1. Li2AlB2 (R-3m, #166): r²SCAN logarithmic mean energy of the phonons that couple in r2SCAN 27.7 meV, London penetration depth without defects in r2SCAN 35 nm, coherence length without defects in r2SCAN 74 nm, spread of the superconducting gap over the Fermi surface in r2SCAN 219 %, product of λ and the phonons' mean square energy in r2SCAN 1760 meV²
2. PtGe2 (Fm-3m): r²SCAN logarithmic mean energy of the phonons that couple in r2SCAN 8.6 meV, London penetration depth without defects in r2SCAN 41 nm, coherence length without defects in r2SCAN 302 nm, spread of the superconducting gap over the Fermi surface in r2SCAN 30 %, product of λ and the phonons' mean square energy in r2SCAN 114 meV²
3. NaAuSn (Pnma, #62): r²SCAN logarithmic mean energy of the phonons that couple in r2SCAN 7.2 meV, product of λ and the phonons' mean square energy in r2SCAN 36 meV²
4. Ba2Pt (R-3m, #166): r²SCAN logarithmic mean energy of the phonons that couple in r2SCAN 6.5 meV, product of λ and the phonons' mean square energy in r2SCAN 8 meV²
5. LaOs2B2 (Fddd, #70): r²SCAN logarithmic mean energy of the phonons that couple in r2SCAN 17.4 meV, product of λ and the phonons' mean square energy in r2SCAN 329 meV²
6. Rh3Be2 (I4/mmm, #139): r²SCAN logarithmic mean energy of the phonons that couple in r2SCAN 20.9 meV, London penetration depth without defects 36 nm, coherence length without defects in r2SCAN 239 nm, spread of the superconducting gap over the Fermi surface in r2SCAN 76 %, product of λ and the phonons' mean square energy in r2SCAN 320 meV²
7. Au2InPb3 (P-4m2, #115): r²SCAN logarithmic mean energy of the phonons that couple in r2SCAN 4.8 meV, London penetration depth without defects in r2SCAN 42 nm, coherence length without defects in r2SCAN 291 nm, spread of the superconducting gap over the Fermi surface in r2SCAN 12 %, product of λ and the phonons' mean square energy in r2SCAN 38 meV²
8. γ-titanium monohydride (P42/mmc, #131): r²SCAN logarithmic mean energy of the phonons that couple in r2SCAN 21.8 meV, product of λ and the phonons' mean square energy in r2SCAN 314 meV²
9. Tl2PdTe3 (P-3m1, #164): r²SCAN logarithmic mean energy of the phonons that couple in r2SCAN 6.5 meV, London penetration depth without defects in r2SCAN 70 nm, coherence length without defects in r2SCAN 180 nm, spread of the superconducting gap over the Fermi surface in r2SCAN 33 %, product of λ and the phonons' mean square energy in r2SCAN 62 meV²
10. Li2PdGe (F-43m, #216): r²SCAN logarithmic mean energy of the phonons that couple in r2SCAN 14.5 meV, London penetration depth without defects in r2SCAN 32 nm, coherence length without defects in r2SCAN 815 nm, spread of the superconducting gap over the Fermi surface in r2SCAN 24 %, product of λ and the phonons' mean square energy in r2SCAN 228 meV²
11. ScZrMoTc3 (R3m, #160): r²SCAN logarithmic mean energy of the phonons that couple in r2SCAN 15.1 meV, London penetration depth without defects in r2SCAN 56 nm, coherence length without defects in r2SCAN 35 nm, spread of the superconducting gap over the Fermi surface in r2SCAN 44 %, product of λ and the phonons' mean square energy in r2SCAN 291 meV², depairing current density without defects 90 MA/cm²
12. Li2Ca3C4 (I4/mmm, #139): r²SCAN logarithmic mean energy of the phonons that couple in r2SCAN 24.4 meV, London penetration depth without defects in r2SCAN 90 nm, coherence length without defects in r2SCAN 111 nm, spread of the superconducting gap over the Fermi surface in r2SCAN 62 %, product of λ and the phonons' mean square energy in r2SCAN 778 meV², thermodynamic critical field at 0 K 26 mT